{"formula": "Re₃Ta in contact with a-SiO₂", "xc": "DFT (r2SCAN)", "remark": "a learned potential made the glass", "W_sep (unrelaxed) [J/m^2]": 1.894}
{"formula": "HfVAl2", "sg": "P4/mmm", "xc": "r2SCAN + SOC", "magnetic anisotropy energy density [MJ/m³]": -0.57, "magnetic anisotropy energy (MAE) [meV per magnetic atom]": -0.24}
{"formula": "orthorhombic ZrIr intermetallic", "sg": "Cmcm, no. 63", "case": "iridium-193 Mössbauer spectra", "xc": "DFT (r2SCAN)", "nuclear quadrupole splitting of Ir [mm/s]": 1.64, "Vzz(Ir) [×10²¹ V/m²]": 10.0, "ηQ(Ir)": 0.62}
{"formula": "triclinic Au₂SeCl₂", "sg": "P-1, no. 2", "xc": "r2SCAN+rVV10 shifted to the HSE06 gap", "real part of the complex refractive index at 589 nm": 2.73}
{"formula": "rhombohedral Bi₂MgSe₄ (bismuth magnesium selenide)", "sg": "R-3m, no. 166", "case": "tin at the bismuth position (SnBi)", "xc": "hybrid DFT (HSE06)", "remark": "further charges may be stable", "E(-/+) - E_VBM [eV]": 0.44, "E_CBM - E(-/+) [eV]": 0.76}
{"formula": "triclinic NiPdF₅ (nickel palladium fluoride)", "sg": "P-1, no. 2", "xc": "r2SCAN+U", "magnetization M [μ_B/atom]": 0.00}
{"formula": "amorphous Si3N4", "case": "interstitial C, mean over sites", "xc": "hybrid DFT (HSE06)", "remark": "this method failed its lab check in oxides; a learned potential made the glass; only 2 of 6 sites gave a value", "Hubbard correlation energy U_eff of the center with charge 0 [eV]": 1.99, "Hubbard correlation energy U_eff of the center with charge -2 [eV]": 0.13}
{"formula": "Ca2In on SiGe(110)", "xc": "DFT (r2SCAN)", "interface energy per unit area [J/m^2]": -0.06}
{"formula": "tetragonal YPtZnAl₂ intermetallic", "sg": "I4mm, no. 107", "xc": "DFT (r2SCAN)", "Vzz(Pt) [×10²¹ V/m²]": -2.48, "ηQ(Pt)": 0.00}
{"formula": "LaFeIn2", "sg": "Cmcm", "xc": "DFT (r2SCAN)", "antiferromagnetic transition temperature [K]": 267, "magnetic ordering temperature in the mean-field approximation [K]": 311, "paramagnetic Curie–Weiss temperature [K]": 181, "spin wave (SW) bandwidth WSW [meV]": 88, "speed of the fastest magnons [km s⁻¹]": 22, "slowest magnon speed [km s⁻¹]": 15}
{"formula": "pyrite-type ruthenium(IV) sulfide", "sg": "Pa-3, no. 205", "xc": "GW (G0W0@r2SCAN)", "theoretical minimum direct band gap [eV]": 1.45, "theoretical Eg^SOC [eV]": 1.20, "theoretical minimum direct band gap with spin-orbit coupling [eV]": 1.41, "observed": "smallest direct gap = 1.85 eV, band gap = 1.3 eV"}
{"formula": "tetragonal SrAu₂In₂ intermetallic", "sg": "I4/mmm, no. 139", "xc": "DFT (r2SCAN)", "Vzz(Au) [×10²¹ V/m²]": -11.3, "ηQ(Au)": 0.00}
{"formula": "monoclinic C₅H₈Cl₃MnNO", "sg": "P2₁/c, no. 14", "xc": "r2SCAN + SOC", "magnetic anisotropy energy density [MJ/m³]": 0.025, "magnetic anisotropy energy (MAE) [meV per magnetic atom]": 0.035}
{"formula": "body-centered tetragonal niobium(IV) oxide", "sg": "I4₁/a, no. 88", "case": "vacancy on the niobium sublattice (VNb), site 16f at 0.13 0.38 0.22", "xc": "r2SCAN with HSE06 band edges", "remark": "further charges may be stable; The perfect crystal gains by a distortion that a defect or a carrier set off in another calculation, so it is probably unstable at 0 K, and these numbers are for the undistorted form", "E_CBM - E(-/3+) [eV]": 0.48}
{"formula": "orthorhombic ordered Hg₀.₅Zn₀.₅Te", "sg": "Pna2₁, no. 33", "xc": "r2SCAN+rVV10", "Vzz(Hg) [×10²¹ V/m²]": 1.49, "ηQ(Hg)": 0.98, "absolute value of eQV_zz/h at the mercury nucleus [MHz]": 13.9, "frequency of the uppermost Hg NQR line [MHz]": 7.99}
{"formula": "orthorhombic NiPtZn₆ intermetallic", "sg": "Fmmm, no. 69", "xc": "DFT (r2SCAN)", "Vzz(Pt) [×10²¹ V/m²]": -11.6, "ηQ(Pt)": 0.16}
{"formula": "tetragonal Ti₈Sb (titanium antimonide)", "sg": "I4/mmm, no. 139", "xc": "DFT (r2SCAN)", "number of interstitial electrons per formula unit": 0.20}
{"formula": "orthorhombic Hf₃IrC (hafnium iridium carbide)", "sg": "Cmcm, no. 63", "case": "iridium-193 Mössbauer spectra", "xc": "DFT (r2SCAN)", "nuclear quadrupole splitting of Ir [mm/s]": 5.37, "Vzz(Ir) [×10²¹ V/m²]": 32.5, "ηQ(Ir)": 0.66}
{"formula": "I-42d SiO2(001) on F-43m BAs(110)", "xc": "r2SCAN+rVV10", "work of separation per unit area [J/m^2]": 0.95}
{"formula": "monoclinic UNa₃Ge₂Se₆", "sg": "C2/m, no. 12", "xc": "r2SCAN+rVV10", "formation energy relative to the convex hull [meV atom⁻¹]": 40}
{"formula": "rhombohedral lanthanum aluminium oxide", "case": "complex of silicon at the aluminum position and hydrogen at an interstitial site (Si_Al–Hᵢ)", "xc": "hybrid DFT (HSE06)", "metastable E(0/+) - E_VBM [eV]": 2.99, "metastable E_CBM - E(0/+) [eV]": 2.47}
{"formula": "rhombohedral ordered Sn₀.₈Ge₀.₂Te₀.₈Se₀.₂", "sg": "R3m, no. 160", "xc": "r2SCAN + SOC", "remark": "The undoped crystal's own electrons and holes change the coefficient by 10 μV/K or more up to 10¹⁸ per cm³ at 300 K, up to 10¹⁹ at 600 K and up to 10²⁰ at 900 K, and the second set's often at heavier doping and lower temperature too. Those values, of which some even have their sign reversed, hang on the gap, and on giving electrons and holes the same relaxation time. r2SCAN usually makes a gap too narrow. HSE06 gives these bands a gap of 0.17 eV", "S (undoped, 900 K) [μV K⁻¹]": -21}
{"formula": "BaSn4Sb2", "sg": "R-3m", "xc": "r2SCAN+rVV10", "bulk modulus (K) [GPa]": 30.6, "universal anisotropy": 4.7}
{"formula": "amorphous Ti0.9La0.1O1.95 on 4H-SiC", "xc": "r2SCAN with hybrid band edges", "remark": "a learned potential made the glass; this method failed a lab check: barrier for electrons", "conduction band offset Ec(Ti₀.₉La₀.₁O₁.₉₅) − Ec(4H-SiC) [eV]": -0.31}